Computed values

r2SCAN meta-GGA run on HfZnN2 (space group #33), point defect V_Zn^0, Zn-rich finished: defect formation energy = 5.3 eV
r2SCAN meta-GGA run on Ba2P2S6 (space group P21/c), neutral Ba vacancy, Ba-rich finished: defect formation energy = 8.6 eV
r2SCAN meta-GGA run on In3Pt2K (space group #12), point defect V_In^0, In-rich finished: defect formation energy = 1.1 eV
HSE06+D3 run on Bi4GeS7 (space group #164), point defect V_S^0, S-rich finished: defect formation energy = 1.6 eV
r2SCAN meta-GGA run on ordered In0.5Ga0.5Te0.5Se0.5 (space group #187), point defect V_Se^0, Se-rich finished: defect formation energy = 2.7 eV
HSE06 hybrid DFT run on platinum monosulfide (space group #84), point defect V_S^0, S-rich finished: defect formation energy = 4.2 eV
r2SCAN meta-GGA run on cubic quadruple perovskite Mn7BiO12, point defect V_O^0, O-rich finished: defect formation energy = 3.7 eV
r2SCAN meta-GGA run on La2Au3Zn (space group Fmmm), neutral Zn vacancy, Zn-rich finished: defect formation energy = 0.9 eV